{"formula": "alpha-quartz silica", "sg": "P3221, no. 154", "case": "(P_Si–H_i) defect complex, spin state with total moment 1 μB for defect charge -1 and 0 μB for defect charge -2, metastable form of the defect at charge -1", "xc": "DFT (r2SCAN)", "remark": "one charge is never the lowest (negative U); the pair isn't bound at some charges; such values missed their lab check", "spectral width of the emission at T = 0 K (h⁺ capture, initial q = -2) [eV]": 0.56}
{"formula": "clean Ru(0001)", "case": "Br atom (bonded to Si) of intact adsorbed SiBr4, θ = 0.99 nm⁻²", "xc": "PBEsol ΔSCF on r2SCAN+rVV10 geometries", "remark": "not checked against measurements; at best metastable, as a reacted form is lower; a charge-transfer final state, so the main line may lie higher", "ΔBE(Br 3d5/2) vs. Br bonded to Si in SiBr4(g) (adsorbate-free surface work function Φ added) [eV]": -1.47}
{"formula": "H-free amorphous silicon oxycarbide (9% C) with one extra Ir atom", "case": "charge state q = +2, electron chemical potential at midgap, average over the cells' most stable sites", "xc": "HSE06 on r2SCAN geometries", "remark": "not checked against measurements; the glass is a bond-switching model", "solution energy relative to a free iridium atom [eV]": -0.83}
{"formula": "elementary step SiH3N(CH3)2* → SiH2N(CH3)2* + H* on the Si termination of C54-TiSi2(111) at 8.8 nm⁻² Si precoverage", "case": "1.36 nm² of surface per periodic cell", "xc": "optB88-vdW//rev-vdW-DF2", "remark": "not checked against measurements", "ΔrE for separately adsorbed species [eV]": -0.24}
{"formula": "hydroxylated monoclinic HfO2(-111), with 2.3 terminal OH, 2.3 bridging OH and 2.3 H2O per nm²", "case": "reaction O-H* + Hf(NMe2)4 → O-Hf(NMe2)3* + HNMe2 (first ligand exchange), calculated in a cell of 1.31 square nanometers", "xc": "r2SCAN+rVV10", "remark": "not checked against measurements", "final-state energy with the by-product desorbed, referenced to the isolated reactants [eV]": -2.41, "net energy change from isolated reactants to isolated products at the most favorable site examined [eV]": -3.02, "reaction energy ΔEr before product desorption, referenced to the separated reactants [eV]": -2.99, "desorption energy of the gas-phase product [eV]": 0.58}
{"formula": "ordered Mg0.25Zn0.75Se", "sg": "P-43m, no. 215", "case": "P_Zn, atomically ordered alloy", "xc": "r2SCAN with HSE06 band edges", "zero-phonon line for hole capture in charge state 0 [eV]": 1.61, "Franck–Condon relaxation energy on hole trapping by the 0 charge state [eV]": 0.92, "mean phonon energy Eph for capture of a hole by the 0 charge state [meV]": 18, "lower bound to the Huang-Rhys S factor for hole capture at a centre in charge state 0": 50.8, "classical hole capture barrier (q = 0) [eV]": 0.13, "spectral width of the emission at room temperature (h⁺ capture, initial q = 0) [eV]": 0.52}
{"formula": "decomposition of surface-bound SiH3Cl to surface-bound SiH2Cl and H on Si-terminated CoSi2(111) bearing an EtCp precoverage of 3.4 per nm²", "case": "1.49 nm² of surface per periodic cell", "xc": "RPBE//rev-vdW-DF2", "remark": "the layer has a lower arrangement that the search missed; DFT didn't follow the whole path; the reactant is unbound in this method, so this means little", "activation barrier relative to the adsorbed reactant [eV]": 1.97}
{"formula": "CoSi", "sg": "P213", "case": "free-standing 0.76 nm thick (111) film, 12 atomic layers, unlike faces with the top one Co-terminated and cut 0.71 Å above the next Si layer, with 3 O atoms/nm² adsorbed in an ordered layer on the top face, 300 K, current along [1-21]", "xc": "DFT (r2SCAN)", "remark": "not checked against measurements; magnetic here, unlike the bulk, perhaps spuriously; functionals differ widely on its moments; very sensitive to the Fermi level", "ballistic Landauer conductance per unit width at μ − EF = -0.2 eV [G₀/nm]": 1.57, "ballistic Landauer conductance per unit width at μ − EF = -0.1 eV [G₀/nm]": 1.80, "ballistic Landauer conductance per unit width at μ − EF = +0.1 eV [G₀/nm]": 1.09, "ballistic Landauer conductance per unit width at μ − EF = +0.2 eV [G₀/nm]": 1.65}
{"formula": "metathesis reaction In(CH3)3 + SiF4 → In(CH3)2F + SiF3CH3 in the gas phase", "xc": "transition-state theory with Eckart tunneling on PW6B95-D3(BJ)//ωB97X-D3(BJ)", "remark": "not checked against measurements", "log₁₀ of the rate coefficient in cm³ molecule⁻¹ s⁻¹ at 100 °C in the high-pressure limit": -23.2, "log₁₀ of the rate coefficient in cm³ molecule⁻¹ s⁻¹ at 200 °C in the high-pressure limit": -21.4, "log₁₀ of the rate coefficient in cm³ molecule⁻¹ s⁻¹ at 300 °C in the high-pressure limit": -20.2, "log₁₀ of the rate coefficient in cm³ molecule⁻¹ s⁻¹ at 400 °C in the high-pressure limit": -19.4}
{"formula": "InGaZnO4 (amorphous)", "case": "reaction Ga-O + H2O → Ga-OH + H-O of one molecule with one Ga-O bond, at a typical 1.87 Å Ga–O bond (attacked Ga with CN = 5 to O, leaving O bound to 1 Ga + 2 Zn + 1 In, angles 103°, 106° and 131° to the bond)", "xc": "r2SCAN+rVV10", "remark": "barely checked against measurements; a learned potential made the glass; other bonds change too; probably about 0.2 eV too low, to judge by coupled cluster on molecules; the search is unsure in glasses with a metal; the attacked bond doesn't fully break", "energy of the transition state with respect to the separated reactants (free molecule and glass) [eV]": 0.89}
{"formula": "a-GaZnO (Ga:Zn = 1:2)", "case": "O atom (bonded to 1 Ga and 2 Zn; 3.22 Å from the defect) at interstitial H (charge -1; as H on metal; nearest metals Zn at 1.6 Å, Ga at 2.9 Å, Zn at 3.0 Å, Zn at 3.2 Å and Ga at 3.4 Å)", "xc": "DFT (r2SCAN)", "remark": "such values missed their lab check; a learned potential made the glass; usually not the lowest form at this charge", "NQCC C_Q for ¹⁷O [MHz]": 4.05, "quadrupole asymmetry parameter η": 0.46}
{"formula": "adsorbate-free (100) surface of Si0.5Ge0.5 with p(2×2)-ordered tilted dimers", "case": "O atom (bonded to 2 Si and Ge of the surface) of reacted O2 (split into O (on Si) and O (on Ge and Si)), θ = 0.82 nm⁻²", "xc": "HSE06 ΔSCF on r2SCAN+rVV10 geometries", "remark": "one random arrangement of the alloy; other products may be lower", "O 1s BE (vs. E_vac of the adsorbate-free surface, one-point calibration to experiment) [eV]": 536.48}
{"formula": "amorphous In-Zn oxide (In:Zn = 2:1)", "case": "O atom (bonded to 1 In and 3 Zn; 2.97 Å from the defect) at interstitial H (charge -1; as H on metal; nearest metals Zn at 1.7 Å, In at 1.9 Å, In at 2.7 Å, In at 3.1 Å and In at 3.2 Å)", "xc": "DFT (r2SCAN)", "remark": "not checked against measurements; a learned potential made the glass; usually not the lowest form at this charge; without the cell's charged background, about 0.2 eV higher per unit of positive charge; with the core hole its sign may differ", "initial-state O 1s binding energy relative to the average for oxygen in the defect-free film [eV]": -0.05, "O 1s binding energy shift without final-state effects, relative to the same atom in the absence of the defect [eV]": -0.08}
{"formula": "an isolated pair of neutral Si and Fe atoms", "case": "lowest electronic state found, head-on collision, by centre-of-mass energy", "xc": "scalar-relativistic CCSD(T)", "remark": "not checked against measurements; a point of its curve is missing", "turning-point distance for a collision energy of 30 eV [angstrom]": 1.132}
{"formula": "a bilayer of α-In2Se3-type Ga2Te3 (fourfold side down) on α-In2Se3-type Ga2Te3 (fourfold side up) in AcBbA CbBaC stacking", "case": "sites lettered from the bottom, anions in capitals", "xc": "rev-vdW-DF2", "remark": "not checked against measurements; rough, as the gap is nearly or fully closed; a layer's own planes slip at some shifts, so it may keep its form only by symmetry", "interlayer C-mode frequency (rigid-layer approximation) [cm-1]": 12.6, "out-of-plane rigid-layer mode frequency [cm-1]": 18.4}
{"formula": "bare Ag(111)", "case": "ordered monolayer of the phosphonic acid C12H27O3P (R-PO(OH)2 → RPO3* + H2, R = dodecyl), 4.63 molecules per nm², 1 per cell", "xc": "optB88-vdW on rev-vdW-DF2 geometries", "remark": "not checked against measurements", "average reaction energy per adsorbate (uncoated surface and gas as reference, negative = favourable) [eV]": -1.11}
{"formula": "RhSi", "sg": "Pnma", "case": "interstitial Br, another low site, Br takes a site of Si and pushes that atom out, Br next to 6 Rh and 3 Si, host Si displaced off the lattice sites, 0.09 Å from the nearest ideal Si site", "xc": "r2SCAN+rVV10 on rescaled r2SCAN geometries", "remark": "not checked against measurements; the lowest interstitial has a host atom off its site, which may take a high barrier to reach; the small cell strains the interstitial, raising its energy", "ZPE-uncorrected site energy measured from the r2SCAN-preferred bromine site (coordination of 6 Rh and 4 Si, host silicon displaced off the lattice sites) [eV]": 0.08}
{"formula": "bare Cu(100)", "case": "surface Cu atom (bonded to 8 Cu, and to S of the adsorbate; 0.1 Å above the adsorbate-free surface's top heavy atom) beside intact adsorbed H2S, coverage 0.99 per nm²", "xc": "r2SCAN ΔSCF on r2SCAN+rVV10 geometries", "Cu 2p3/2 binding energy (referenced to the Fermi level, calibrated to one measured line) [eV]": 932.70, "ΔEB(Cu 2p3/2) relative to the substrate line [eV]": -0.10, "Cu 2p3/2 CLS in the initial-state approximation, relative to the substrate peak [eV]": -0.23, "Cu 2p3/2 final-state shift vs. the substrate line [eV]": 0.13}
{"formula": "Ge substituted for the threefold-coordinated Al of a dangling bond backed by three N, near the interface of Si3N4 with the polar faces of Al0.25Ga0.75N", "case": "0.7 Å deep in Al0.25Ga0.75N, measured from interface 1, its cation face (0001) adjoining Si3N4", "xc": "DFT (r2SCAN)", "remark": "one site in one model; not checked against measurements", "passivation reaction energy (negative if exothermic) exchanging atoms with Ge and fcc Al (Fermi level at mid-gap of Al0.25Ga0.75N) [eV]": 2.33}
{"formula": "AlN", "sg": "P63mc", "case": "H on N's site at the threading mixed (a+c) dislocation, Burgers vector 1/3⟨11-23⟩, line along [0001], glide plane (1-100), lowest core structure found, one defect per 10.0 Å of line", "xc": "DFT (r2SCAN)", "H nearest-neighbour distance at the dislocation core (q = +2) [angstrom]": 1.70, "Löwdin charge on H at the dislocation core in charge state +2 [e]": -0.20, "distance r from the core center, most stable site, charge state +2 [angstrom]": 4.5, "excess Voronoi volume, in the undecorated dislocation core, of the lowest-energy site for defect charge +2 [%]": 3.4}
{"formula": "pristine bixbyite Y2O3(111) surface", "case": "reaction YCl3(NH3)* + 3 H* (on O) → Y vacancy holding 3 H + YCl3(NH3)(g) at a top Y atom (originally bonded to 5 O), simulation cell with a 1.94 nm² cross-section parallel to the surface", "xc": "ωB97M-V//r2SCAN+rVV10", "remark": "not checked against measurements; a state may be metastable", "energy to desorb the etch product [eV]": 7.02}
{"formula": "4H-SiC(0001), with one OH on each top Si atom", "case": "ordered monolayer of the silanetriol C2H8O3Si (O-H* + R-Si(OH)3 → O-Si(OH)2R* + H2O, R = ethyl), areal density 4.07 nm⁻², 1-molecule supercell", "xc": "rev-vdW-DF2", "remark": "this kind of calculation missed its lab check; on the hexagonally stacked one of this polytype's two terraces; the silanes aren't cross-linked", "ML thickness (top atom of uncoated substrate to top atom of film, leaving out H) [angstrom]": 4.2}
{"formula": "Al2O3/GaN(0001)", "case": "N atom (bonded to 1 N at 1.26 Å and 2 Ga at 2.01 to 2.11 Å; 1.6 Å from the defect's centre; 4.6 Å into the GaN from the interface at the Ga face (0001) of GaN) at a Ga vacancy (charge +3; 6.1 Å into the GaN from the interface at the Ga face (0001) of GaN) in a stack", "xc": "hybrid DFT (HSE06)", "remark": "one small model of the interface; the glass has partly ordered; atoms move off their sites", "ground-state intrinsic atomic orbital charge q_IAO of N [e]": -0.36}
{"formula": "Ta2N", "sg": "P-31m", "case": "interstitial S, most stable site, S takes a site of N and pushes that atom out, S next to 6 Ta and 1 N, host N displaced off the lattice sites", "xc": "DFT (r2SCAN)", "S vibrational energy ħω (lowest of three modes, frozen host lattice) [meV]": 55, "S LVM energy (middle of 3 modes, fixed host) [meV]": 55, "ħω_max of the three S modes (fixed host) [meV]": 58}
{"formula": "monoclinic zirconia", "sg": "P21/c, no. 14", "case": "(Ge_Zr–Sc_Zr) defect complex, charge 0, spin 1/2, about C1 symmetry, nucleus: O with 1 Ge at 1.86 Å and 1 Zr at 2.17 Å, with the most spin", "xc": "hybrid DFT (HSE06)", "remark": "a lower, rearranged state exists", "isotropic part of the ¹⁷O hyperfine tensor [MHz]": -54.4, "¹⁷O anisotropic hfi parameter (A∥ − a)/2 [MHz]": -89.7, "eQV_zz/h at the ¹⁷O nucleus [MHz]": 9.25, "η": 0.72, "∫(ρ↑ − ρ↓) dV over the atom's Voronoi cell [electrons]": 0.565, "integrated s spin density inside the atomic PAW sphere [electrons]": 0.011}
{"formula": "pre-reaction complex of the gas-phase ligand exchange W(CH3)3F3 + Al(CH3)3 → W(CH3)4F2 + Al(CH3)2F", "case": "singlet spin state", "xc": "ωB97X-D3(BJ)", "length of the W–F bond that is cleaved in the reaction [angstrom]": 2.00, "Mayer bond order of the reaction's scissile W–F bond": 0.57, "length of the Al–C bond that is cleaved in the reaction [angstrom]": 1.99, "Mayer bond order of the reaction's scissile Al–C bond": 0.96, "W–C distance (bond formed in the reaction) [angstrom]": 3.61, "tungsten-carbon bond order from Mayer analysis for the bond that the reaction forms": 0.10}
{"formula": "Ga vacancy near the HfO2/GaN(0001) interface", "case": "GaN side of interface 1, the Ga-face (0001) of GaN facing HfO2, 6.1 Å in, 4 N neighbours", "xc": "hybrid DFT (HSE06)", "remark": "one site in one model", "total spin moment in charge state -1 [μB]": 2, "d_min(N–N) across the vacancy, q = -1 [angstrom]": 3.37, "largest atomic Hirshfeld spin population, on N, charge state -1 [μB]": 0.74}
{"formula": "Pt(111) with adsorbed PFO", "xc": "optB88-vdW//rev-vdW-DF2", "remark": "the same calculation in rev-vdW-DF2 missed its lab check", "formation energy relative to H2O(g), PH3(g), HF(g) and H2(g) [eV]": -2.38}
{"formula": "free-standing rutile (P42/mnm) TiO2(110) slab with 6 cation layers", "case": "2×1 cell with bare faces: 1 La substituted for Ti, 1 H_i, 38 Å² cell, dopants in the central layers", "xc": "LDA on r2SCAN+rVV10 geometries", "remark": "not checked against measurements", "solution energy (taking up hexagonal La2O3 and H2O and giving off rutile TiO2) [eV per La]": 1.364, "vacuum-level step change abs(ΔE_vac(doped) − ΔE_vac(undoped)) [eV]": 1.72}
{"formula": "amorphous HfO2 and amorphous SiO2 between TiN(001) electrodes with 1.7 more O per nm²", "case": "O atom (bonded to 3 Hf at 1.95 to 2.21 Å; 3.3 Å from the defect's centre; 4.3 Å into the amorphous HfO2 from the electrode's outer plane) at Cl on O's site (2.4 Å into the amorphous HfO2 from the electrode's outer plane) in a stack", "xc": "DFT (r2SCAN)", "remark": "one small model of the interface; the stack has a lower, rebuilt form; includes a wider rearrangement of the stack", "net atomic charge of O from Bader analysis of the ground state [e]": -1.31, "on-site electron population difference, core-hole state minus ground state, in bands within ~1 eV of EF": 0.01}
{"formula": "GaN (space group P6_3mc) doped with 6.1×10²⁰ cm⁻³ of Hf replacing 1.39% of the Ga atoms", "case": "neutral dopants arranged periodically, fixed undoped r2SCAN cell, without spin-orbit interaction", "xc": "LAK on r2SCAN geometries", "remark": "not checked against measurements", "electron Fermi energy (EF − Ec) with the donors replaced by host atoms and their electrons compensated by jellium [eV]": 0.931}
{"formula": "a-GaZnO (Ga:Zn = 5:1)", "case": "Zn atom (neighbours O at 1.93, 1.95 and 1.97 Å; H at 1.64 Å; nearest metal Ga at 2.92 Å; 1.64 Å from the defect) at an O vacancy with one H 2.2 Å away (charge -1; as H on metal; the missing O was bonded to 2 Ga and 1 Zn; the metals nearest to the vacant site are Ga at 1.4 Å, Ga at 1.6 Å, Zn at 2.4 Å, Ga at 2.7 Å and Zn at 3.1 Å)", "xc": "DFT (r2SCAN)", "remark": "such values missed their lab check; a learned potential made the glass; metals trap two of the electrons", "⁶⁷Zn quadrupole coupling C_Q (eQV_zz/h) [MHz]": -13.6, "quadrupole asymmetry parameter η": 0.53}